1. monoclinic HfO2 (space group P21/c), vacancy of O, charge -1, spin 1/2, on the O site with 4 Hf at a mean 2.20 Å, about C1 symmetry, nucleus: Hf with 6 O at 2.02 to 2.29 Å, 3.27 Å from the atom with the most spin: r2SCAN on HSE06 geometries net spin on the atom (in its Voronoi cell) 0.098 electrons
2. LuSi (space group Cmcm), antisite Si on the Lu sublattice: RPBE + dilute-defect thermodynamics (remark: not checked against measurements) effective (Arrhenius) formation energy at 300 °C (stoichiometric crystal) 2.46 eV, effective (Arrhenius) formation energy at 300 °C (0.2 at.% excess Lu) 6.17 eV, effective (Arrhenius) formation energy at 300 °C (0.2 at.% excess Si) 0.00 eV
3. the gas-phase dissociation Y(OH) → Y + OH: B2GP-PLYP-D3(BJ)//ωB97X-D3(BJ) (remark: not checked against measurements; an atom's spin-orbit lowering may be too small) bond dissociation energy at 0 K 5.67 eV
4. wurtzite AlN (space group P6$_{3}$mc), Zr atom occupying an Al lattice site, μ$_{tot}$(q = +1) = 0 μB, μ$_{tot}$(q = 0) = 1 μB: DD-r2SCAN (remark: such values missed their lab check) relaxation energy (charge +1, from the geometry of charge 0) 0.85 eV, Huang Rhys factor (charge +1, from the geometry of charge 0) 16, effective phonon energy (charge +1, along the +1/0 configuration coordinate) 44 meV, relaxation energy (charge 0, from the geometry of charge +1) 0.82 eV, Huang Rhys factor (charge 0, from the geometry of charge +1) 17, effective phonon energy (charge 0, along the +1/0 configuration coordinate) 42 meV
5. gas-phase reaction ScCl3(NH3) → ScCl3 + NH3: CCSD(T)//PBE0-D3(BJ) (remark: not checked against measurements) bond dissociation enthalpy at 298 K 160.3 kJ/mol
6. W substituting for one Si atom in the top layer of the Co/Si-terminated CoSi$_{2}$(110) surface, relaxed W position: off-site: RPBE on rescaled rev-vdW-DF2 geometries (remark: the same calculation in rev-vdW-DF2 missed its lab check on pure metals) substitution energy (W taken from solid W, Si returned to solid Si) 1.68 eV, segregation energy (from the like site 3.8 Å deep, negative if this site is favored) 0.70 eV
7. W (110), bare, reaction MoOCl4 → MoOCl3* + Cl* at a full inhibitor layer of 3-hexyne (bound by hexyne → C6H9* + ½ H2; 3.4 per nm²), A = 1.48 nm² per cell: rev-vdW-DF2//r2SCAN+rVV10 (remark: not checked against measurements; its electronic state is in doubt) transition-state energy (relative to the separated reactants) -0.12 eV
8. MoSi2 (space group I4/mmm), Al migration by the vacancy mechanism, on Si's site, paired with a vacancy of Si: r2SCAN Bader charge of Al (in the lowest state) 1.86 e, magnetic moment of Al (in the lowest state) 0.0 μB, relaxation volume (in the lowest state) -0.1 Å³, shortest Al-Si distance (in the lowest state) 2.56 Å, shortest Al-Mo distance (in the lowest state) 2.60 Å